DFT results

formula	case	functional	remark	result
unsupported c-HfO2(111) film (P-43m, 5 cation layers)	at -1.5% biaxial strain, bare, held to its symmetry	r2SCAN+rVV10	this method missed its lab check; keeps its phase only while its symmetry is held	deviation of the cation interplanar spacing d_1,2 from its bulk value (planes indexed from the surface with positive polarization charge) -2.0 %; deviation of the cation interplanar spacing d_2,3 from its bulk value (planes indexed from the surface with positive polarization charge) -0.2 %; deviation of the cation interplanar spacing d_3,4 from its bulk value (planes indexed from the surface with positive polarization charge) -0.2 %; deviation of the cation interplanar spacing d_4,5 from its bulk value (planes indexed from the surface with positive polarization charge) -2.1 %
slab model of the monoclinic ZrO2 (110) surface (P21/c, free-standing, 8 cation layers)	with 1 NH3 taken up on each face per 39 Å² cell	r2SCAN+rVV10	not checked against measurements	cation interlayer relaxation Δd_1,2 vs. bulk (counted from the surface inward, top and bottom averaged) -15.9 %; cation interlayer relaxation Δd_2,3 vs. bulk (counted from the surface inward, top and bottom averaged) 7.2 %; cation interlayer relaxation Δd_3,4 vs. bulk (counted from the surface inward, top and bottom averaged) -5.2 %; cation interlayer relaxation Δd_4,5 vs. bulk (counted from the surface inward, top and bottom averaged) 3.1 %
unsupported (100) nanosheet comprising 6 cationic layers of orthorhombic Pbcn-Hf0.5Zr0.5O2	indexed on a 4.9 × 5.7 × 5.2 Å cell, Hf and Zr in alternate planes, with 1 H2O taken up on each face per 30 Å² cell	r2SCAN+rVV10	not checked against measurements	cation interlayer relaxation Δd_1,2 vs. bulk (counted from the surface inward, top and bottom averaged) 0.9 %; cation interlayer relaxation Δd_2,3 vs. bulk (counted from the surface inward, top and bottom averaged) 0.0 %; cation interlayer relaxation Δd_3,4 vs. bulk (counted from the surface inward, top and bottom averaged) 0.1 %
a free-standing (001) film of 6 cation layers cut from brookite (Pbca) TiO2	indexed on a 9.2 × 5.4 × 5.1 Å cell, with 2 HCl taken up on each face per 50 Å² cell	r2SCAN+rVV10	not checked against measurements	cation interlayer relaxation Δd_1,2 vs. bulk (counted from the surface inward, top and bottom averaged) -0.8 %; cation interlayer relaxation Δd_2,3 vs. bulk (counted from the surface inward, top and bottom averaged) 0.4 %; cation interlayer relaxation Δd_3,4 vs. bulk (counted from the surface inward, top and bottom averaged) 0.0 %
a free-standing (210) film of 9 cation layers cut from rock salt (Fm-3m) MgO	bare	r2SCAN+rVV10	this method missed its lab check	cation interlayer relaxation Δd_1,2 vs. bulk (counted from the surface inward, top and bottom averaged) 1.7 %; cation interlayer relaxation Δd_2,3 vs. bulk (counted from the surface inward, top and bottom averaged) -22.0 %; cation interlayer relaxation Δd_3,4 vs. bulk (counted from the surface inward, top and bottom averaged) 16.6 %; cation interlayer relaxation Δd_4,5 vs. bulk (counted from the surface inward, top and bottom averaged) -3.7 %
a free-standing (01-12) film of 4 cation layers cut from α (corundum, R-3c) Ga2O3	indexed on a 5.0 × 5.0 × 13.4 Å cell, bare	r2SCAN+rVV10	this method missed its lab check	cation interlayer relaxation Δd_1,2 vs. bulk (counted from the surface inward, top and bottom averaged) -12.1 %; cation interlayer relaxation Δd_2,3 vs. bulk (counted from the surface inward, top and bottom averaged) 6.2 %
substrate-free cubic CeO2 film (Fm-3m fluorite phase, (100) orientation, 6 cation layers)	bare	r2SCAN+rVV10	this method missed its lab check	cation interlayer relaxation Δd_1,2 vs. bulk (counted from the surface inward, top and bottom averaged) 1.3 %; cation interlayer relaxation Δd_2,3 vs. bulk (counted from the surface inward, top and bottom averaged) 0.4 %; cation interlayer relaxation Δd_3,4 vs. bulk (counted from the surface inward, top and bottom averaged) 0.2 %
freestanding corundum-type Al2O3 (α phase, R-3c) nanosheet with (01-12) faces and a thickness of 8 cation layers	indexed on a 4.8 × 4.8 × 13.0 Å cell, with 1 × (O added as a peroxide) on each face per 24 Å² cell	r2SCAN+rVV10	not checked against measurements	cation interlayer relaxation Δd_1,2 vs. bulk (counted from the surface inward, top and bottom averaged) -2.2 %; cation interlayer relaxation Δd_2,3 vs. bulk (counted from the surface inward, top and bottom averaged) 0.9 %; cation interlayer relaxation Δd_3,4 vs. bulk (counted from the surface inward, top and bottom averaged) -0.3 %; cation interlayer relaxation Δd_4,5 vs. bulk (counted from the surface inward, top and bottom averaged) 0.0 %
6-cation-layer free-standing (10-10) slab of hexagonal wurtzite AlN (P63mc)	2×1 cell, with 2 H2O taken up on each face per 31 Å² cell	r2SCAN+rVV10	not checked against measurements	cation interlayer relaxation Δd_1,2 vs. bulk (counted from the surface inward, top and bottom averaged) 0.5 %; cation interlayer relaxation Δd_2,3 vs. bulk (counted from the surface inward, top and bottom averaged) 0.1 %; cation interlayer relaxation Δd_3,4 vs. bulk (counted from the surface inward, top and bottom averaged) 0.0 %
free-standing GeO2(110) thin film (rutile, P42/mnm, 3 cation layers)	bare	r2SCAN+rVV10	this method missed its lab check	cation interlayer relaxation Δd_1,2 vs. bulk (counted from the surface inward, top and bottom averaged) 0.8 %
a free-standing (0001) film of 2 cation layers cut from wurtzite (P63mc) GaN	bare, faces named by its polarization as cut	r2SCAN+rVV10	this method missed its lab check; the film left that phase as it relaxed, and what it became depends on the search	deviation of the cation interplanar spacing d_1,2 from its bulk value (planes indexed from the surface with positive polarization charge) -8.2 %